Formula & Symmetry & System & Theory & Remark & Result \\
\hline
ordered LaPd₂Zn₀.₅Hg₁.₅ & C222 & - & r²SCAN & - & E_f -0.57 eV per atom \\
Sn₃GaIn₁₂ & P4/mmm & neutral In vacancy defect (Vac(In)) (site 5 of 5), 32-site supercell, all Δμ = 0 relative to the elemental phases & mBEEF & doubtful: it includes the strain energy of another functional's geometry & E_f 0.09 eV \\
In₃SbS₆(010) & P2₁/m & 7.7 Å thick film & HSE & - & calculated minimum vertical band gap 2.851 eV \\
LiAuH2 & R-3m & (11-20) surface, 14.1 Å film & r²SCAN & - & VBM depth below vacuum 4.90 eV \\
Co₃Rh & Pm3̄m & - & GGA-PBEsol & - & bulk elastic modulus 226 GPa \\
Cu₄Ti₃Ge₂ & P6̄2m & - & r²SCAN & - & E_f -0.39 eV per atom \\
Na₂CsH₂F & Immm & neutral Na vacancy defect (Vac(Na)), 30 atoms per supercell & HSE & - & calculated widest band gap in the vicinity of the Fermi level 3.370 eV; calculated energy gap between occupied and unoccupied states 0.000 eV; cell spin magnetic moment 1 μB; highest spin moment of any atom 0.067 μB \\
Ag3Cu7 & P4/mmm & (101) surface, 8.4 Å film & LDA & - & density of states N(E) averaged over approximately E_F ± 0.2 eV 0.315 states/eV per atom \\
HgZn4STe4 & Cm & neutral Zn interstitial, 30-atom cell, from the pure elements & MS-B86bl & doubtful: it includes the strain energy of another functional's geometry & E_f 1.52 eV \\
Na₆H₂Cl₃F & Cm & - & HSEsol & - & electron band mass 0.48 m_e \\
PdCu₂BaO₄ & Ama2 & - & MACE-MPA-0 (machine-learned potential) & - & V/N 13.2 Å3/atom \\
SnRuMg₂ & P6₃/mmc & neutral Sn-on-Mg antisite (Sn(Mg)), 32-site supercell, all Δμ = 0 relative to the elemental phases & OFR2 & doubtful: it includes the strain energy of another functional's geometry & E_f -0.24 eV \\
CaMg2Cu4 & I4/mcm & (101) surface, 11.1 Å film & HSE & - & calculated VBM–CBM gap 0.00 eV \\
Al₃CuNi(112̄0) & R3m & 8.3 Å thick film & r²SCAN+rVV10 & - & density of states N(E) averaged over approximately E_F ± 0.2 eV 0.460 states/eV per atom \\
Hf2Nb2VC5 & R-3m & neutral C vacancy (next to 6 Hf), 40-atom cell, from the pure elements & HSE & doubtful: it includes the strain energy of another functional's geometry & E_f 1.90 eV \\
Pt₈Mn & I4/mmm & neutral Mn-on-Pt antisite (Mn(Pt)) (next to 1 Mn and 11 Pt), 27 atoms per supercell & r²SCAN & - & density of states N(E) averaged over approximately E_F ± 0.4 eV 0.961 states/eV per atom; spin polarization near the Fermi level 20.89 %; highest spin moment of any atom 4.140 μB \\
Ru₆Ta₇B₈ & P6/m & C-for-B substitution (C(B)) (6-fold site), 1 out of 16 & HSE & - & density of states N(E) averaged over approximately E_F ± 0.4 eV 0.286 states/eV per atom \\
ScRuGa5 & P4/mmm & - & r²SCAN & - & a-axis lattice constant 4.210 angstrom; lattice constant c 6.659 angstrom \\
Al₃NiPt₂Ti₂Hf & Amm2 & - & GGA-PBEsol & doubtful: the cell and its end members may not have kept one structure & mixing energy relative to Hf₃Pt₂NiAl₃ and Ti₃Pt₂NiAl₃ in the P6̄2m structure 13.40 meV atom⁻¹ \\
PbLiRbCl₆(112̄0) & P312 & 6.6 Å thick film & r²SCAN & - & VBM depth below vacuum 7.92 eV \\
ScGe₃ & Cmcm & neutral Ge vacancy defect (Vac(Ge)) (site 2 of 3), Ge-rich limit, 32-atom supercell & r²SCAN & - & E_f 1.30 eV \\
Ni₂Ge₃O₈(110) & C2/m & 14.6 Å thick film & GGA-PBEsol & - & highest spin moment of any atom 1.559 μB \\
SnOsNbLi(110) & F4̄3m & 8.9 Å thick film & vdW-DF3-opt1 & doubtful: it includes the strain energy of another functional's geometry & surface energy σ 2.15 J m-2 \\
β-gallium monotelluride & - & Cu-for-Te substitution (Cu(Te)), 1 out of 16 & LDA & doubtful: it includes the strain energy of another functional's geometry & substitution energy 2.69 eV \\